First-principles data

With r2SCAN+rVV10, we obtain for Pb2O4Se in C2/m, no. 12 a volume of 17.6 Å³ per atom.

Calculations on AgGeSbTe3 in P3m1, no. 156 with r2SCAN+rVV10 yield a density of 6.92 g/cm³, a cohesive energy of 2.99 eV/atom and a states at Fermi level of 0.055 per eV per atom.

With r2SCAN with spin-orbit coupling, by independent particles and with the shift to HSE06's gap, at 589 nm, we obtain for HfAc2CaS6 in P2_1/c, no. 14 (gap: HSE06, wavelength: 589, thickness: 500) a refractive index at 589 nm, if that lies below the direct gap with spin-orbit coupling of 2.57 and a birefringence at 589 nm, if that lies below the direct gap with spin-orbit coupling of 0.055.

With r2SCAN, of the electrons alone, at long wavelengths, we obtain for NaAs4O6Br in P6/mmm, no. 191 a birefringence of 0.342 and a refractive index of 1.937.

Calculations on AlRbO2 in Fd-3m, no. 227 with r2SCAN (remark: without LO-TO splitting) yield a highest zone-center phonon of 950 cm⁻¹.

Calculations on Be7PtIr4 in P4/mmm, no. 123 with PBE yield a magnetic moment of 0.00 μB per atom.

With r2SCAN, we obtain for Rh2KAs2 in I4/mmm, no. 139 a share of sunlight that a flat surface absorbs of 60 %, a plasmonic quality −ε1/ε2 at 633 nm of 0.00, a reflectance at 633 nm of 35 %, a transmittance of daylight through a film 10 nm thick of 32 %, a contrast of the reflectance between polarisations at 633 nm of 1 points and a mean ε2 of the transitions between bands from 800 to 2500 nm of 8.7.

Calculations on BeTiB in P-6m2, no. 187 with r2SCAN yield a volume of 9.7 Å³ per atom.

With r2SCAN+rVV10, from the optical spectrum, we obtain for YKI3 in P6_322, no. 182 a plasma energy of the free electrons of 1.94 eV.

With r2SCAN+U, we obtain for Ba2NiPdO6 in P-3m1 a formation energy of -1.80 eV per atom.

Calculations on Zr2N2Se in P6_3/mmc, no. 194 (temperature: 300) with Boltzmann equation in PET-MAD, on a structure that the potential relaxed and DFT didn't yield a mean lattice thermal conductivity at 300 K by the Boltzmann equation in a learned potential of 15.30 W/(m K), a lattice thermal conductivity in its best direction at 300 K by the Boltzmann equation in a learned potential of 18.16 W/(m K), a lattice thermal conductivity in its worst direction at 300 K by the Boltzmann equation in a learned potential of 9.57 W/(m K), a ratio of the best direction's lattice thermal conductivity to the worst's at 300 K by the Boltzmann equation in a learned potential of 1.90, a mean lattice thermal conductivity with one isotope of each element at 300 K by the Boltzmann equation in a learned potential of 16.54 W/(m K) and a mean width of the phonons, as a share of their frequency, at 300 K by the Boltzmann equation in a learned potential of 0.9 %.

With linear response in PBEsol, we obtain for full-Heusler AlTiRu2 an electron-phonon coupling λ of 0.49.

With Boltzmann equation in PET-MAD, on a structure that the potential relaxed and DFT didn't, we obtain for Sr2K3As3 in I4cm, no. 108 (temperature: 300) a share of the lattice thermal conductivity that is tunnelling between modes at 300 K by the Boltzmann equation in a learned potential of 18 %, a share of the heat-carrying phonons' scattering that is by four-phonon collisions at 300 K by the Boltzmann equation in a learned potential of 9 % and a free path beyond which half of the heat is carried at 300 K by the Boltzmann equation in a learned potential of 15.1 nm.

With PBEsol, we obtain for Nb2Ga2C in R-3m a phonon-limited resistivity at 300 K of 53.6 μΩ cm.

With r2SCAN+U, we obtain for FeCoLa2O6 in C2/m, no. 12 a density-of-states mass of the electrons of 1.18 mₑ, an electrons' least distance to the next band, among the states near their edge of 0.08 eV, an electron mass in the lightest direction of 0.69 mₑ, an electron mass in the heaviest direction of 1.89 mₑ, an electrons' distance to the next band at their edge of 0.15 eV and a density-of-states mass of the holes of 1.43 mₑ.

Calculations on Pd2YKAs2 in P6_3/mmc, no. 194 with a learned potential, harmonic, on a structure that the potential relaxed and DFT didn't yield a lowest optical phonon at Γ (negative if imaginary) by a learned potential of 26 cm⁻¹, a highest phonon at Γ without the LO shift by a learned potential of 235 cm⁻¹, a lowest phonon among the waves that double the cell (negative if imaginary) by a learned potential of -30 cm⁻¹, a most imaginary phonon (negative, or 0 if there is none) by a learned potential of -30 cm⁻¹ and a top of the phonon spectrum by a learned potential of 249 cm⁻¹.

Calculations on Zn7Ti in Fm-3m, no. 225 with r2SCAN yield a magnetic moment of 0.00 μB per atom.

Calculations on CuCl3 in P-1 with r2SCAN+rVV10 yield a formation energy of -0.54 eV per atom.

Calculations on V2LaB6 in Immm, no. 71 with PBE yield a density of 5.61 g/cm³, an energy above competing phases of 42 meV/atom, a cohesive energy of 6.49 eV/atom and a states at Fermi level of 0.46 per eV per atom.

With r2SCAN, we obtain for GaPt2Li in I4/mmm, no. 139 a magnetic moment of 0.00 μB per atom.

With HSE06, we obtain for BiIrZr in F-43m, no. 216 a computed band gap of 1.00 eV.

With r2SCAN+rVV10, we obtain for Rb6O2Te in P-31m, no. 162 an energy above competing phases of 50 meV/atom.

Calculations on alpha-BiBr with r2SCAN+D4, averaged at 300 K yield a mean hole mass of 0.61 mₑ.

With r2SCAN, from the optical spectrum, we obtain for TiHfN2 in I4_1/amd, no. 141 a plasma energy of the free electrons of 7.35 eV.

With r2SCAN, we obtain for TiLi3SbO6 in C2, no. 5 an electronic permittivity by r2SCAN of 3.80.

Calculations on Pb2Cd2TbNa3 in Fmm2, no. 42 with r2SCAN yield a formation energy of -0.30 eV per atom.

Calculations on SnNaTe in P-3m1, no. 164 with vdW-DF3-opt2 yield a magnetic moment of 0.00 μB per atom.

Calculations on WSi2N4 in R3m, no. 160 with evGW0 yield a computed band gap of 2.81 eV.

Calculations on AlAgNa in Cmcm, no. 63 with r2SCAN yield a phonon-limited resistivity at 300 K along the best direction of 7.05 μΩ cm, a ratio of the highest to the lowest resistivity by direction of 6.58, a phonon-limited resistivity at 77 K by Ziman's formula in r2SCAN of 1.88 μΩ cm, a rise of the phonon-limited resistivity with temperature at 300 K in r2SCAN of 0.36 % per K, a Drude lifetime of the electrons at 300 K in r2SCAN of 13.9 fs and a plasma energy in r2SCAN of 5.76 eV.

Calculations on Tm2O2Se in P-3m1 with r2SCAN yield a density of 9.10 g/cm³ and an energy above competing phases of -80 meV/atom.

Calculations on KRbSe2 in P-62m, no. 189 (gap: HSE06, wavelength: 480, thickness: 500) with r2SCAN+rVV10 with independent particles and HSE06's gap, at long wavelengths yield a long-wave refractive index by independent particles of 1.89 and a long-wave birefringence by independent particles of 0.344.

With Boltzmann equation in r2SCAN+D4, we obtain for LaI2F in P6_3/mmc, no. 194 a mean lattice thermal conductivity at 300 K by the Boltzmann equation in r2SCAN of 2.84 W/(m K).